We ran PBEsol on HSE06 geometries on the point defect Cr_Al in alpha-Al2O3 (charge 0, spin 3/2, about C3 symmetry, nucleus: Cr with 6 O at 1.94 to 1.99 Å, part of the defect and with the most spin) (remark: not checked against measurements) and found that its CQ(⁵³Cr) is -0.80 MHz.

When the (Cr_i + B_Si) complex in diamond cubic Si (Fd-3m) (charge +1, spin 2, about Cs symmetry, nucleus: Cr with 1 B at 2.23 Å and 9 Si at 2.47 to 2.82 Å, part of the defect and with the most spin) is calculated with PBEsol on HSE06 geometries (remark: not checked against measurements), the CQ(⁵³Cr) is -8.69 MHz.

We ran HSE06 on Cr on Si's site in β-Si3N4 (P63/m) (charge 0, spin 1, about Cs symmetry, nucleus: Cr with 4 N at 1.79 to 1.84 Å, part of the defect and with the most spin) (remark: not checked against measurements) and found that its CQ(⁵³Cr) is 6.95 MHz and its quadrupole asymmetry parameter is 0.85.

We ran PBEsol on HSE06 geometries on the point defect Cr_Si in alpha-quartz SiO2 (P3221) (charge -1, spin 3/2, about C2 symmetry, nucleus: Cr with 4 O at 1.83 to 1.85 Å, part of the defect and with the most spin) (remark: not checked against measurements) and found that its CQ(⁵³Cr) is 32.8 MHz.

When the point defect Cr_Zn in wurtzite ZnO (charge +2, spin 1, about C3v symmetry, nucleus: Cr with 4 O at 1.78 to 1.79 Å, part of the defect and with the most spin) is calculated with r²SCAN on HSE06 geometries (remark: not checked against measurements), the CQ(⁵³Cr) is -0.82 MHz.

When the point defect Cr_Si in 4H-SiC (4H polytype, charge +1, spin 1/2, on the hexagonal site of Si, about C1 symmetry, nucleus: Cr with 4 C at 1.89 to 1.90 Å, part of the defect and with the most spin) is calculated with HSE06 (remark: not checked against measurements), the CQ(⁵³Cr) is -26.4 MHz and the quadrupole asymmetry parameter is 0.81.

When the point defect Cr_Ga in β-Ga2O3 (charge +1, spin 1, on the Ga site with 6 O at a mean 2.00 Å, about Cs symmetry, nucleus: Cr with 6 O at 1.85 to 2.02 Å, part of the defect and with the most spin) is calculated with HSE06 (remark: not checked against measurements), the CQ(⁵³Cr) is 32.8 MHz and the quadrupole asymmetry parameter is 0.57.